Calculated properties

## zinc-blende GaAs [F-43m], N on As's site, neutral, 1e20 defects/cm³
HSE06 (partly with r²SCAN force constants) + T-matrix and Boltzmann transport results
remark: the same calculation in r2SCAN missed its lab check
lattice thermal conductivity reduction at 300 K: 27 %
defect contribution to the thermal resistivity at 300 K: 7.8 m K/kW

## cubic boron monoarsenide, germanium replacing boron (Ge_B), charge state +1, free-carrier scattering neglected, defect concentration 1 × 10²⁰ cm⁻³
r²SCAN + T-matrix and Boltzmann transport results
remark: this method missed its lab check on dopants that give free carriers
lattice thermal conductivity reduction at 300 K: 87 %
defect contribution to the thermal resistivity at 300 K: 4.5 m K/kW

## wurtzite indium(III) nitride, vacant N lattice site, +3 charge state, 1 × 10²⁰ defects per cm³, excluding scattering by free carriers, isotropic average
HSE06 (partly with r²SCAN force constants) + T-matrix and Boltzmann transport results
remark: the same calculation in r2SCAN missed its lab check on dopants that give free carriers; the defect's scattering is probably a little low; a lower structure may have been missed; this charge state may not be the stable one
lattice thermal conductivity reduction at 300 K: 67 %
defect contribution to the thermal resistivity at 300 K: 15 m K/kW

## periclase (magnesia), cerium replacing magnesium (Ce_Mg), charge state +2, free-carrier scattering neglected, defect concentration 1 × 10²⁰ cm⁻³
PBEsol (partly with r²SCAN force constants) + T-matrix and Boltzmann transport results
remark: the same calculation in r2SCAN missed its lab check on dopants that give free carriers; the defect's scattering is probably a little low
lattice thermal conductivity reduction at 300 K: 36 %
defect contribution to the thermal resistivity at 300 K: 10 m K/kW